Computed values

## amorphous InGaZnO4 (cooled at 3 K/ps), Zn atom (bonded to 4 O; 3.31 Å from the defect) at an O vacancy (charge +2; the missing O was bonded to 2 In and 1 Ga; nearest metals In at 2.5 Å, In at 2.6 Å, Ga at 2.6 Å, Ga at 3.2 Å and Zn at 3.2 Å)
HSE06 on r2SCAN geometries results
remark: such values missed their lab check; a learned potential made the glass
⁶⁷Zn quadrupolar coupling constant C_Q: -23.4 MHz